formula	space group	method	result
full-Heusler Fe2NbAl	-	r2SCAN	average Bader charge of Fe -1.37 e; average Bader charge of Nb 1.00 e; average Bader charge of Al 1.74 e
K2ZrTeSe2	Cmcm	r²SCAN+rVV10	average Bader charge of K 0.82 e; average Bader charge of Zr 1.90 e; average Bader charge of Te -1.13 e; average Bader charge of Se -1.21 e